Calculated properties

Crystal; System; Theory; Remark; Binding energy (positive if bound) relative to 2 free H atoms (Fermi level at the VBM of amorphous InGaZnO4) [eV]; Binding energy (positive if bound) relative to 2 free H atoms (Fermi level at mid-gap of amorphous InGaZnO4) [eV]
an O vacancy with added 2 H near the interface of amorphous SiO2 on amorphous InGaZnO4 (model 2); 1.2 Å into the amorphous InGaZnO4 from interface 1; HISS; "one site in one model; the defect moves or rebonds away from this site; a nearby site is lower; a lower structure may be missing; the passivant doesn't stay bonded at the defect; an unsure charge correction; not checked against measurements"; 11.99; 8.44